tetragonal ZrO2, +3.6% [110] uniaxial strain | LDA (remark: doubtful) | m_h* (harmonic average over directions) 1.315 m_e
InAlCdO4 (space group R3m), keeping the InAlZnO4 lattice | PBEsol (remark: doubtful) | m_h* (harmonic average over directions) 2.425 m_e
Y6GaAlN8 (space group P3m1) | PBEsol | m_h* (harmonic average over directions) 0.475 m_e
CdB2I8 (space group P-3m1) | PBE+D3(BJ) (remark: doubtful) | m_h* (harmonic average over directions) 1.064 m_e
Ge5Si9 (space group R3m) | LDA | m_h* (harmonic average over directions) 0.157 m_e
Y2CdP2Br2 (space group R3m) | PBE (remark: doubtful) | m_h* (harmonic average over directions) 1.508 m_e
GeSi2O6 (space group C222) | PBE (remark: doubtful) | m_h* (harmonic average over directions) 3.203 m_e
Ge3SiO8 (space group P2/m) | PBE | m_h* (harmonic average over directions) 1.352 m_e